DFT results

MnAu2I4 (I-42m); r²SCAN+U+rVV10 shifted to the HSE06 gap; refractive index at 589 nm (across c): 2.61; refractive index at 589 nm (along c): 2.51
RuW2Se4 (P-1); r²SCAN shifted to the HSE06 gap; refractive index at 589 nm (nearly perpendicular to the ab plane): 3.30; refractive index at 589 nm (at 25° from a): 3.88; refractive index at 589 nm (at 30° from b): 4.72
HgAgSI (Pmma); r²SCAN+rVV10 shifted to the HSE06 gap; refractive index at 589 nm (along a): 2.66; refractive index at 589 nm (along b): 2.52; refractive index at 589 nm (along c): 2.71
AcCeLi2Te4 (P2/m); r²SCAN+rVV10 shifted to the HSE06 gap; refractive index at 589 nm (perpendicular to the bc plane): 2.78; refractive index at 589 nm (along b): 2.86; refractive index at 589 nm (along c): 2.86
C10H16Cl5Cu3N4Se2 (C2/c); r²SCAN+rVV10 shifted to the HSE06 gap; refractive index at 589 nm (at 36° from a): 1.14; refractive index at 589 nm (along b): 1.94; refractive index at 589 nm (at 17° from c): 2.03
Ti5VP6O24 (P1); r²SCAN+U shifted to the HSE06 gap; refractive index at 589 nm (at 34° from c): 1.10; refractive index at 589 nm (at 56° from a): 1.83; refractive index at 589 nm (at 56° from c): 1.85
CaNbO2N (P21/c); r²SCAN shifted to the HSE06 gap; refractive index at 589 nm (perpendicular to the ab plane): 2.55; refractive index at 589 nm (along a): 3.33; refractive index at 589 nm (along b): 3.40
C16H12Br2N4O (Fdd2); r²SCAN+rVV10 shifted to the HSE06 gap; refractive index at 589 nm (along a): 1.99; refractive index at 589 nm (along b): 2.18; refractive index at 589 nm (along c): 1.77
CsCdS3C3N3 (P21/c); r²SCAN shifted to the HSE06 gap; refractive index at 589 nm (along b): 1.77; refractive index at 589 nm (perpendicular to the ab plane): 1.88; refractive index at 589 nm (along a): 2.07
ReYSr2O6 double perovskite; r²SCAN shifted to the HSE06 gap; refractive index at 589 nm (at 44° from a): 1.09; refractive index at 589 nm (nearly perpendicular to the ab plane): 1.68; refractive index at 589 nm (at 44° from b): 2.59
CuMg30NbO32 (P4/mmm); r²SCAN shifted to the HSE06 gap; refractive index at 589 nm (across c): 1.74; refractive index at 589 nm (along c): 1.79
CuGa2Se4O12 (P21/c); r²SCAN+rVV10 shifted to the HSE06 gap; refractive index at 589 nm (along b): 1.83; refractive index at 589 nm (at 3° from c): 1.85; refractive index at 589 nm (nearly perpendicular to the bc plane): 1.86